Task: estimate the r2SCAN + SOC result for MnAl2 (I41/amd).
Answer: magnetocrystalline anisotropy constant 0.11 MJ/m³, magnetocrystalline anisotropy energy 0.029 meV per magnetic atom, anisotropy field Ba 0.36 T, magnetic hardness parameter 0.48 and upper bound on (BH)_max 118 kJ/m³

Task: estimate the HSE06 + SOC result for electrons in elpasolite K₂NaScF₆ (Fm3̄m, no. 225).
Answer: Seebeck coefficient (1e+18 cm⁻³ doping, 600 K) -510 μV K⁻¹, Seebeck coefficient (1e+19 cm⁻³ doping, 600 K) -314 μV K⁻¹, Seebeck coefficient (1e+20 cm⁻³ doping, 600 K) -137 μV K⁻¹ and Seebeck coefficient (1e+21 cm⁻³ doping, 600 K) -34 μV K⁻¹

Task: estimate the r2SCAN result for Zr₂Cr₃Ir (Cmcm, no. 63).
Answer: Vzz(Ir) -11.6 ×10²¹ V/m² and EFG asymmetry parameter η at the Ir site 0.90

Q: What does r2SCAN + SOC give for Co7Rh (P-6m2)?
A: The m_orb(Rh) for M ∥ c is 0.052 μB and the orbital moment per Rh atom (M ∥ a) is 0.050 μB.

Q: What does r2SCAN+rVV10 give for La₆Au₂PN (P2₁/c, no. 14)?
A: The Vzz(Au) is 14.6 ×10²¹ V/m², the EFG asymmetry parameter η at the Au site is 0.93, the Au quadrupolar coupling magnitude is 193 MHz and the Au NQR frequency ν_NQR (highest line) is 110 MHz.

Task: estimate the r2SCAN+rVV10 result for TeSe₂ (P2₁, no. 4) (T = 300 K).
Answer: median vg of heat-carrying phonons 1.4 km s⁻¹

Task: estimate the r2SCAN result for CaSnV2O8 (C2/m).
Answer: electron polaron effective mass 11 m0

Q: What does r2SCAN + SOC give for electrons in Na5NpO6 (C2/m) (remark: The undoped crystal's own electrons and holes change the coefficient by 10 μV/K or more up to 10¹⁹ per cm³ at 600 K and up to 10²⁰ at 900 K, and the second set's often at heavier doping and lower temperature too. Those values, of which some even have their sign reversed, hang on the gap, and on giving electrons and holes the same relaxation time. r2SCAN usually makes a gap too narrow. HSE06 gives these bands a gap of 2.94 eV; The electrons are so heavy that they may hop rather than move in bands, which the calculation assumes)?
A: The Seebeck coefficient (1e+18 cm⁻³ doping, 600 K) is 56 μV K⁻¹.

Experiment gives BaSO4 (Pnma) a thermal conductivity of 1.31 W/(m K) (barite, 293 K).
Task: estimate the r2SCAN result for barite (barium sulfate) (T = 300 K).
Answer: κL 1.1 W/m·K, lattice thermal conductivity without isotope scattering 1.1 W/m·K, phonon thermal conductivity for a grain size of 100 nm 0.96 W/m·K, phonon thermal diffusivity Dph 0.55 mm²/s and anharmonic phonon linewidth as a percentage of phonon frequency (weighted by heat capacity) 4.1

Q: What does r2SCAN give for Y₂Fe₃Ir₂B₄ (Fmmm, no. 69)?
A: The Vzz(Ir) is 21.1 ×10²¹ V/m², the EFG asymmetry parameter η at the Ir site is 0.01, the Ir quadrupolar coupling magnitude is 416 MHz and the Ir NQR frequency ν_NQR (highest line) is 208 MHz.

Task: estimate the r2SCAN with HSE06 band edges result for Mn on Ca's site in β-Ca2SiO4 (P21/c) (site 4e at 0.02 0.0 0.3, in the growth that favours it most) (remark: further charges may be stable).
Answer: defect formation energy of the +1 charge state for EF at the valence band edge -1.23 eV and defect formation energy of the 0 charge state for EF at the valence band edge 0.93 eV

Q: What does r2SCAN+rVV10 give for Cs₆ScS₄ (P6₃mc, no. 186)?
A: The occupation n_5p per Cs atom is 6.0, the Cs 5p-band center vs. VBM (occupied states) is -10.72 eV, the occupation n_3d per Sc atom is 1.7, the occupation n_3p per S atom is 5.2 and the S 3p-band center vs. VBM (occupied states) is -3.42 eV.

Q: What does r2SCAN+rVV10 and r2SCAN give for NbO2I (Pnma)?
A: The electron polaron effective mass is 1.1 m0, the Fröhlich electron-phonon coupling parameter for holes is 1.44, the E_bind of the hole polaron is 78 meV and the hole polaron effective mass is 1.4 m0.

Task: estimate the r2SCAN+rVV10 with HSE06 band edges result for Ca₂SnO₄(010)/Bi₂O₂Se(112).
Answer: CBO (Ca₂SnO₄ relative to Bi₂O₂Se) 0.95 eV

Q: What does r2SCAN+rVV10 give for an arsenene/PtO₂ heterobilayer?
A: The interfacial dipole shift is -0.247 eV.

Q: What does r2SCAN give for PdPtSi (P6̄2m, no. 189)?
A: The EFG asymmetry parameter η at the Pd site is 0.37, the Vzz(Pt) is -1.32 ×10²¹ V/m² and the EFG asymmetry parameter η at the Pt site is 0.05.